r²SCAN+rVV10 run on clean In₀.₅Ga₀.₅As(110) surface, O atom (bonded to C, and to Ga of the surface) of intact adsorbed acetic acid, surface coverage 0.69 nm⁻² (remark: the alloy is an ordered stand-in) finished: d_O-C = 1.24 angstrom, O–Ga bond length to the surface = 2.04 angstrom, height above the topmost non-hydrogen atom of the adsorbate-free surface = 0.9 angstrom
GGA-PBEsol run on silicon [Fd3̄m], periodically ordered alloy containing 1 N_Si per 16 Si lattice sites, electrically neutral R3m cell of Si₁₅N, tensile test along [111], fully relaxed apart from the imposed strain (remark: the cell distorts with no load, and only one orientation of that was followed) finished: σ_true (tension, ε = 1%) = 1.15 GPa, σ_true (tension, ε = 2.5%) = 3.07 GPa, σ_true (tension, ε = 5%) = 6.25 GPa, σ_true (tension, ε = 7.5%) = 9.24 GPa, σ_true (tension, ε = 10%) = 11.9 GPa, σ_true (tension, ε = 12.5%) = 14.1 GPa
HSE06 run on cubic indium oxide, N_O, μ_tot(q = +1) = 0 μB, μ_tot(q = 0) = 1 μB (remark: one charge is never the lowest (negative U); a lower electronic state was found; one vibration describes it poorly; from an extrapolated curve; such values missed their lab check) finished: mean number of phonons emitted (Huang–Rhys factor) on relaxing in charge state 0 from the charge +1 geometry = 100
HSE06 run on N_O centre near the interface of Al₂O₃-capped GaN(0001), a-Al₂O₃/GaN(0001) (Ga face) interface 1, site in the a-Al₂O₃ 1.1 Å from the interface, 2 Al + 1 Ga neighbours (remark: one site in one model; this method missed its lab check) finished: vertical trap level above EV of GaN, charge state 0 → -1 = 2.67 eV, structural relaxation energy after vertical charging, q = 0 to q = -1 = 1.04 eV, vertical trap level above EV of GaN, charge state -1 → 0 = 0.62 eV, structural relaxation energy after vertical charging, q = -1 to q = 0 = 1.01 eV, 1D configuration coordinate offset ΔQ, charge states 0/-1 = 2.5 amu^½ Å
r²SCAN ΔSCF run on HZO [Pc], La_Hf-N_O associate, polar orthorhombic phase, Hf and Zr in alternate (001) planes, charge +2, on the O site with 2 Hf at 2.12 to 2.24 Å and 2 Zr at 2.15 to 2.26 Å, atom: N with 2 O at 1.44 to 1.45 Å, 1 Hf at 2.13 Å, 1 Zr at 2.24 Å and 1 La at 2.77 Å, part of the defect (remark: such values missed their lab check) finished: N 1s BE shift referenced to the nitrogen-on-oxygen defect with charge -1 = 6.19 eV, initial-state term of ΔEB(N 1s) (reference: N on the O site, defect charge -1) = 5.53 eV, final-state contribution to the N 1s core-level shift relative to N on the O site in charge state -1 = 0.66 eV
r²SCAN+rVV10 run on antipolar orthorhombic (Pbca) HfO2 with Mg on 6.25% of the cation sites and W on 6.25% of the cation sites, stress-free, one quasi-random Hf28Mg2W2O64 cell finished: CN_eff(Mg) = 6.4, average length of bonds to Mg = 2.163 angstrom, CN_eff(Hf) = 6.7, average length of bonds to Hf = 2.128 angstrom, CN_eff(W) = 6.6, average length of bonds to W = 1.981 angstrom
HSE06 run on zirconium silicate [I4₁/amd], La_Zr-Y_Zr associate, ground-state configuration in each charge state (remark: the supercell may bias an open shell's anisotropy; not checked against measurements) finished: formation energy relative to the unstrained crystal at -1.5% hydrostatic volume strain, charge +1, Fermi energy at the valence band edge = 564 meV, formation energy relative to the unstrained crystal at +1.5% hydrostatic volume strain, charge +1, Fermi energy at the valence band edge = -556 meV, formation enthalpy change of the defect in charge state +1 with -2% equibiaxial strain in the (001) plane, Fermi energy at the valence-band edge = 895 meV, formation enthalpy change of the defect in charge state +1 with +2% equibiaxial strain in the (001) plane, Fermi energy at the valence-band edge = -786 meV, change in defect formation energy at -1% strain under uniaxial stress along [100] for charge state +1, most favorable orientation, Fermi level at the VBM = 183 meV, change in defect formation energy at +1% strain under uniaxial stress along [100] for charge state +1, most favorable orientation, Fermi level at the VBM = -223 meV
PBEsol (partly with r²SCAN force constants) + T-matrix and Boltzmann transport run on zinc blende GeSi, Cᵢ, ordered approximant, q = +1 defect with 1 unpaired e⁻, 1E20 defects/cc, free-carrier scattering not included (remark: the same calculation in r2SCAN missed its lab check on dopants that give free carriers; leaves out scattering by the defect's spin or reorientation; from a small supercell, whose images affect the defect strongly; the real, disordered material conducts heat much less well) finished: LTC at 300 K with a 20 nm boundary MFP = 7.04 W/(m·K), LTC at 300 K with a 100 nm boundary MFP = 13.3 W/(m·K), LTC at 300 K with a 1000 nm boundary MFP = 21.3 W/(m·K)
LAK ΔSCF on r²SCAN geometries run on amorphous Ga-Zn oxide (Ga:Zn = 1:1), O atom (neighbours Ga at 1.85 Å (which has 4 O), Zn at 1.93 Å (4 O), Zn at 2.09 Å (3 O), Zn at 2.13 Å (3 O); 3.22 Å from the defect) at an O vacancy (charge 0; the missing O was bonded to 1 Ga and 3 Zn; nearest metals Zn at 1.5 Å, Zn at 1.6 Å, Zn at 1.9 Å, Ga at 1.9 Å and Zn at 3.7 Å) (remark: not checked against measurements; a learned potential made the glass) finished: O 1s core-level binding energy shift relative to the O average in the defect-free film = -0.49 eV
binary-encounter-Bethe (BEB) theory on G0W0 levels//ωB97X-D3(BJ) run on gaseous SiMe2(CF3), name: dimethyl(trifluoromethyl)silicon (remark: not checked against measurements) finished: Maxwellian electron-impact ionization rate coefficient at Te = 2 eV = 2.7e-16 m³/s, Maxwellian electron-impact ionization rate coefficient at Te = 3 eV = 2.1e-15 m³/s, Maxwellian electron-impact ionization rate coefficient at Te = 5 eV = 1.4e-14 m³/s, Maxwellian electron-impact ionization rate coefficient at Te = 10 eV = 8.3e-14 m³/s
HSE06 ΔSCF on r²SCAN+rVV10 geometries run on hydroxylated (0001) surface of hexagonal La₂O₃ with 10.0 OH groups per nm², surface O atom (bonded to 3 La, and to Hf of the adsorbate; 0.3 Å below the adsorbate-free surface's top heavy atom) beside the adsorbed product of the step O-H* + O-Hf(C5H5)(NMe2)2* → (O)2Hf(C5H5)(NMe2)* + HNMe2 (earlier: HfCp(NMe2)3 binds at O-H and loses NMe2 as HNMe2), surface coverage 0.83 nm⁻² (remark: its lab check passed, but had no case like this; one of several forms of this termination; the surface is metastable, as it has a lower form; the substrate's O line converged slowly; the product may have lower forms; a little less sure, as it converged slowly) finished: O 1s core-level shift with respect to the substrate line = 1.01 eV
r²SCAN run on non-crystalline In-Ga oxide of metal composition In:Ga = 3:1, 20 non-hydroxyl O atoms (those within 4 Å of the defect) at an O vacancy holding two H (charge +2; as one H on metal and a hydroxyl; the missing O was bonded to 3 In and 1 Ga; nearest metals Ga at 2.0 Å, In at 2.1 Å, In at 2.2 Å, In at 2.4 Å and In at 3.6 Å) (remark: not checked against measurements; a learned potential made the glass; without the cell's charged background, about 0.2 eV higher per unit of positive charge) finished: initial-state contribution to the mean oxygen 1s binding-energy shift from the same atoms in the absence of the defect = 0.21 eV
HSE06 on r²SCAN geometries run on amorphous In-Zn oxide (In:Zn = 1:3), O atom (bonded to 1 In and 3 Zn at 1.88 to 2.14 Å), defect-free, quenched sample 5 (remark: such values missed their lab check; a learned potential made the glass) finished: ¹⁷O quadrupole coupling C_Q (eQV_zz/h) = -2.87 MHz
HISS run on sinoite (disilicon dinitride oxide), Ni_Si, μ_tot(q = -1) = 3 μB, μ_tot(q = -2) = 2 μB (remark: this method missed its lab check) finished: charge-state transition level (−/2−) referenced to the VBM = 3.59 eV, charge-state transition level (−/2−) under the CBM = 3.84 eV
rev-vdW-DF2 on r²SCAN+rVV10 geometries run on one P atom on unsupported pristine monolayer WS₂ in the 1H phase, at the point of landing finished: total magnetic moment = 1 μB
transition-state theory on HSE06-D3(BJ)//r²SCAN+rVV10 run on NH₂/NH-terminated β-Si₃N₄(0001) (6.0 and 6.0 nm⁻², respectively), reaction Ga-N-H* + SiH2I2 → Ga-N-SiH2I* + HI (next cycle's ligand exchange; following N-H* + GaMe3 → N-GaMe2* + CH4 and then N-GaMe2* + NH3 → N-GaMe(NH2)* + CH4 and then N-GaMe(NH2)* + NH3 → N-Ga(NH2)2* + CH4; the grafted Ga is bonded to one N and one NH2 of the surface), cell area 1.50 nm² (remark: r2SCAN+rVV10 missed its lab check on barriers; a higher saddle may lie on the way) finished: base-10 logarithm of the forward reaction rate constant (s⁻¹) from the adsorbed complex at 100 °C = -8.3, base-10 logarithm of the forward reaction rate constant (s⁻¹) from the adsorbed complex at 200 °C = -3.9, base-10 logarithm of the forward reaction rate constant (s⁻¹) from the adsorbed complex at 300 °C = -1.0, base-10 logarithm of the forward reaction rate constant (s⁻¹) from the adsorbed complex at 400 °C = 1.1
harmonic transition-state theory on rev-vdW-DF2 run on reaction Co(iPr-amd)2* → Co(CH3CH(CH3)NC(CH2)NCH(CH3)CH3)(iPr-amd)* + H* on Si-terminated CoSi2(111) precovered with 6.1 H per nm², 1.49 nm² cell, iPr-amd: N,N'-diisopropylacetamidinate (remark: this method missed its lab check on clean surfaces' barriers; any barrier to entering the layer is left out; may be too fast, as any rise to the separated fragments isn't counted) finished: log10 of the unblocked reaction probability per gas-surface encounter at 300 °C (no blocking by the layer) = -0.1
DD-PBE0 on HSE06 geometries run on wurtzite aluminum nitride [P6₃mc], Hf_Al-Y_Al associate, charge 0, spin 1/2, about C1 symmetry, nucleus: N with 3 Al at 1.87 to 1.89 Å and 1 Hf at 2.10 Å, 2.1 Å from the atom with the most spin finished: isotropic part of the nitrogen-14 hyperfine tensor = 11.3 MHz, ¹⁴N dipolar HFCC A_dip (A∥ = A_iso + 2A_dip) = 1.62 MHz, CQ(¹⁴N) = -0.93 MHz, atomic spin population (Voronoi partitioning) = 0.035 electrons
optB88-vdW//rev-vdW-DF2 run on HCHO adsorbed on Ru(0001) precovered with 1.3 PhEt per nm², 1.59 nm² cell, PhEt: ethylbenzene (remark: the same calculation in rev-vdW-DF2 missed its lab check on clean surfaces; the clean surface's cell may differ in width) finished: shift in adsorption energy vs. the clean surface (positive if weaker) = -0.02 eV
RPBE on r²SCAN geometries run on titanium monosilicide [Pnma], Cr_Ti (remark: not checked against measurements) finished: solution energy of Cr relative to bulk Cr and bulk Ti = 1.69 eV
HSE06 on r²SCAN+rVV10 geometries run on polar orthorhombic (Pca21) Hf₀.₅Zr₀.₅O₂ with Ba on 3.12% of the cation sites and compensating vacancies on 1.56% of the O sites, (111) film, equibiaxial strain +2%, one SQS realization (Zr₁₆Hf₁₅BaO₆₃), lowest unconstrained path found for polarization switching in 32 f.u. (remark: the saddle is unconfirmed) finished: calculated band-gap energy (at the transition state) = 5.6 eV
PBE0-D3(BJ)/SMD//B3LYP-D4 run on the aqueous cleavage of the Mo-O bond of MoO2(OH)-OMoO2OH (a cluster model of MoO3) by HF with H3O⁺, 3 further explicit waters, etchant at 1 mol/L, its parts already together, a path on which the metal first binds the new group (remark: this method missed its lab check; rough, as its top isn't a saddle; the metal has fewer neighbors than in many solids, so may react far more easily than its film; the metal may hold too few waters; ωB97M-V's barriers on metals are below measured ones; forms with a further bridge, which can be much lower, were left out) finished: effective activation Gibbs energy at 25 °C (maximum rise above the lowest preceding minimum, reactants included) = 43.4 kJ mol⁻¹, log10 of the reaction rate per bond in 1/s from the Eyring equation at 25 °C with the preassociated etchant complex at 1 M = 5.2
PW6B95-D3(BJ)//ωB97X-D3(BJ) run on pre-reaction complex of the gas-phase protolysis WO₂(OH)Cl + H₂O → WO₂(OH)₂ + HCl, multiplicity: singlet (remark: not checked against measurements) finished: enthalpy relative to the separated reactants at 298 K = -39.4 kJ mol⁻¹
r²SCAN+rVV10 run on α-cristobalite SiO₂(101) slab with 4.9 single Si–OH groups per square nanometer of surface, reaction O-B(OiPr)2* + H2O → O-B(OH)(OiPr)* + iPrOH (co-reactant's ligand exchange; following O-H* + B(OiPr)3 → O-B(OiPr)2* + iPrOH; the grafted B is bonded to one O of the surface), cell area 1.63 nm² finished: saddle-point distance R(B···O) of the bond formed in the reaction = 1.55 angstrom, H-O distance at the transition state (a bond that the reaction forms, shorter of two) = 1.13 Å, H-O distance at the transition state (a bond that the reaction forms, longer of two) = 1.32 Å, transition-state O-H bond length, shorter of the two bonds broken = 1.12 angstrom, interatomic O-H distance at the TS for the longer of two bonds that break = 1.32 angstrom, TS bond length of the scissile B-O bond = 1.58 angstrom
LAK on r²SCAN geometries run on amorphous multicomponent oxide with In, Ga and Zn cations in a mole ratio of 3:1:1, O atom (bonded to 3 In and 1 Zn; 3.28 Å from the defect) at interstitial H (charge -1; as H on metal; nearest metals Zn at 1.6 Å, In at 1.9 Å, In at 2.3 Å, Zn at 3.0 Å and Zn at 3.5 Å) (remark: such values missed their lab check; a learned potential made the glass; usually not the lowest form at this charge) finished: ¹⁷O quadrupole coupling C_Q (eQV_zz/h) = 2.41 MHz
r²SCAN run on non-crystalline In-Zn oxide of metal composition In:Zn = 5:1, O atom (bonded to 3 In; 3.91 Å from the defect) (the lower in shift of 2 such) at interstitial H (charge -1; as a hydroxyl; nearest metals In at 2.5 Å, In at 2.6 Å, In at 2.6 Å, In at 2.8 Å and In at 2.9 Å) (remark: not checked against measurements; a learned potential made the glass; it may ionize in a larger cell; metals trap two of the electrons, and in HSE06 such forms are almost never as stable as charge +1; without the cell's charged background, about 0.2 eV higher per unit of positive charge; with the core hole its sign may differ) finished: initial-state O 1s core-level shift (CLS) from the mean O binding energy in the defect-free film = -0.24 eV, initial-state O 1s core-level shift (CLS) from the same atom's binding energy in the pristine structure = 0.07 eV
HISS run on diamond (carbon), Zn_C, μ_tot(q = -1) = 1 μB, μ_tot(q = -2) = 0 μB (remark: such values missed their lab check) finished: relaxation energy in charge state -1, from the equilibrium geometry of charge state -2 = 0.17 eV, mean number of phonons emitted (Huang–Rhys factor) on relaxing in charge state -1 from the charge -2 geometry = 2.7, effective phonon energy ħΩ in charge state -1, along the -1/-2 configuration coordinate = 63 meV, relaxation energy in charge state -2, from the equilibrium geometry of charge state -1 = 0.18 eV, mean number of phonons emitted (Huang–Rhys factor) on relaxing in charge state -2 from the charge -1 geometry = 2.7, effective phonon energy ħΩ in charge state -2, along the -1/-2 configuration coordinate = 67 meV
RPBE//rev-vdW-DF2 run on NH₂NH adsorbed on the (111) surface of rhodium precovered with 1.3 hfac per nm², 1.57 nm² cell, hfac: hexafluoroacetylacetonate (remark: the same calculation in rev-vdW-DF2 missed its lab check on clean surfaces) finished: formation energy referenced to gas-phase NH₃ and H₂ = 1.15 eV
r²SCAN+rVV10 run on otherwise clean GaP(110), reaction PH3(g) + CH3* → PH2* + CH4(g) (exchange with a surface group; the molecule's H atom bonds to the surface group's C atom, and the rest of the molecule stays on the surface) at a surface Ga atom, H on an adjacent P atom, 1.25 nm² surface cell (remark: its k-points omit Γ, so the gap may be too wide) finished: slab HOMO energy vs. vacuum before reaction = -5.62 eV, energy of the slab's lowest unoccupied state relative to the vacuum level before reaction = -3.71 eV, position of the slab's highest filled level on the vacuum scale following the reaction and release of any volatile product = -5.72 eV
rev-vdW-DF2 run on Mo(PF3)4 adsorbed on Mo/N-terminated β-Mo2N(001) (remark: some starts fell apart, so it may be short-lived) finished: minimum Mo(ads)-Mo(surf) bond distance = 2.89 angstrom, d_min(P–Mo), adsorbate P to surface Mo = 3.02 angstrom, r_max(Mo–P), adsorbate-internal bonds = 2.35 angstrom, r_max(F–P), adsorbate-internal bonds = 1.61 angstrom
r²SCAN molecular dynamics run on hydroxylated monoclinic HfO2(001), with 7.6 bridging OH per nm², then modified (OH replaced by F: 0.9 per nm²), recoil ejection of F from the surface, F knocked outward at 0° to the surface normal, starting 0.60 Å below the highest atom, 2 F-Hf bonds to the substrate, 1.06 nm² supercell at 0 K (remark: not checked against measurements) finished: outward kinetic energy of escaped fluorine (estimated, 10.55 eV recoil) = 1.65 eV
ωB97M-V/SMD//B3LYP-D4 run on H₃O⁺-assisted cleavage of the Si–O bond by H₃PO₄ in water for the Si(OSiH₃)₃-OSiH₃ cluster model of SiO₂, 3 more waters included explicitly, 1 mol dm⁻³ etchant with its components already associated, proceeds associatively (remark: this method missed its lab check) finished: Gibbs free energy of association of the separated reactants into the reactant complex at 25 °C = 42.0 kJ mol⁻¹, relative Gibbs free energy of TS1 (Si-O bond forming and 2 H transfers, 25 °C, separated reactants set to zero) = 75.2 kJ mol⁻¹, Gibbs free energy of the intermediate (adduct) relative to the separated reactants at 25 °C = 67.5 kJ mol⁻¹, G_rel(TS2) at 25 °C (Si–O bond rupture, isolated reactants = 0) = 81.1 kJ mol⁻¹, G(product complex) − G(separated reactants) at 25 °C = 41.7 kJ mol⁻¹